DFT results

the gas-phase dissociative ionization e⁻ + InOI → InO⁺ (as loosely held pieces) + I + 2 e⁻ by CCSD(T)//ωB97X-D3(BJ) (remark: not checked against measurements; a large triples correction) → thermochemical reaction threshold ΔE(0 K) 11.10 eV
dissociative electron ionisation of an isolated Fe(CO)3(N2) molecule into Fe(CO)3⁺, neutral N2 and 2 outgoing electrons by B2GP-PLYP-D3(BJ)//ωB97X-D3(BJ) (remark: not checked against measurements; spin-contaminated) → thermochemical reaction threshold ΔE(0 K) 7.67 eV
reaction SbCl2I(g) + e⁻ → SbClI⁺(g) + Cl(g) + 2e⁻ by r2SCAN-D4//ωB97X-D3(BJ) (remark: not checked against measurements) → thermochemical reaction threshold ΔE(0 K) 11.33 eV
Cl⁺ fragment ion production via e⁻ + CHCl2I → CHClI + Cl⁺ + 2e⁻ in the gas phase by r2SCAN-D4//ωB97X-D3(BJ) → thermochemical reaction threshold ΔE(0 K) 15.99 eV
gas-phase dissociative ionization e⁻ + HfCpBr → HfCp + Br⁺ + 2 e⁻ by CCSD(T)//ωB97X-D3(BJ) (remark: not checked against measurements; a ground state's spin is unsure; spin-contaminated) → thermochemical reaction threshold ΔE(0 K) 16.32 eV
gas-phase ion-pair formation e⁻ + Rh(CNMe) → Rh⁺ + CNMe⁻ (as loosely held pieces) + e⁻, CNMe: methyl isocyanide by PBE0-D3(BJ)//ωB97X-D3(BJ) (remark: not checked against measurements; an atom's spin-orbit lowering may be too small) → thermochemical reaction threshold ΔE(0 K) 9.98 eV
gas-phase dissociative electron attachment e⁻ + SnH2Ph → SnHPh + H⁻ by r2SCAN-D4//ωB97X-D3(BJ) (remark: not checked against measurements) → thermochemical reaction threshold ΔE(0 K) 1.34 eV
the gas-phase dissociative ionization e⁻ + SiCl2(SMe2) → SiCl2 + Me2S⁺ + 2 e⁻ by PBE0-D3(BJ)//ωB97X-D3(BJ) (remark: not checked against measurements) → thermochemical reaction threshold ΔE(0 K) 9.32 eV
the gas-phase dissociative electron attachment e⁻ + RuCpCl → RuCp + Cl⁻ by PBE0-D3(BJ)//ωB97X-D3(BJ) (remark: not checked against measurements) → thermochemical reaction threshold ΔE(0 K) 1.37 eV
the gas-phase dissociative ionization e⁻ + AsO2(OH) → AsO(OH) + O⁺ + 2 e⁻ by ωB97M-V//ωB97X-D3(BJ) (remark: not checked against measurements) → thermochemical reaction threshold ΔE(0 K) 16.50 eV
the gas-phase dissociative ionization e⁻ + As(tBu) → As + tBu⁺ + 2 e⁻ by CCSD(T)//ωB97X-D3(BJ) (remark: not checked against measurements) → thermochemical reaction threshold ΔE(0 K) 8.81 eV
dissociative electron ionisation of an isolated Cr(PF3)2 molecule into Cr(PF3)⁺, neutral PF3 and 2 outgoing electrons by B2GP-PLYP-D3(BJ)//ωB97X-D3(BJ) (remark: not checked against measurements; spin-contaminated) → thermochemical reaction threshold ΔE(0 K) 6.17 eV